Calculated properties

Compound, System, Theory, Remark, Minimum Hf–O bond length [Å], Length of the longest hafnium–oxygen bond [Å], Length of the Hf–F bond [Å], Hf(surface)-Cl(adsorbate) bond distance [Å]
amorphous HfO2 bearing 6.7 fluorine atoms per square nanometer, "surface Hf atom (bonded to 5 O and F, and to Cl of the adsorbate; 3.4 Å below the adsorbate-free surface's top heavy atom) beside intact adsorbed SiMe3Cl, surface coverage 0.84 nm⁻²", r2SCAN+rVV10, "one small patch, and a learned potential made the glass; the surface is metastable, as it has a lower form", 1.96, 2.53, 2.10, 2.87